Simulation summary

Task: estimate the HSE result for KAsP$_2$O$_8$ [P$\bar{3}$].
Answer: calculated smallest direct band-gap energy E$_g$,dir 5.65 eV and calculated band gap with SOC 5.48 eV

Q: What does HSE give for NpSr$_2$Tl$_2$O$_6$ [C2/m]?
A: The calculated smallest direct band-gap energy E$_g$,dir is 3.55 eV.